Computed values

Formula & Symmetry & Case & Method & Average hole effective mass (HSE06, no SOC) [m₀] \\
\hline
MgZnAl$_2$GeTe$_3$ & Pc & carriers: holes & HSE06 without spin-orbit coupling, averaged at 300 K, over all directions & 0.70 \\
Mg$_2$Be$_6$Te$_3$Se$_5$ & Pm & carriers: holes & HSE06 without spin-orbit coupling, averaged at 300 K, over all directions & 0.72 \\
InAl$_2$As$_3$ & Cmc2$_1$ & carriers: holes & HSE06 without spin-orbit coupling, averaged at 300 K, over all directions & 0.71 \\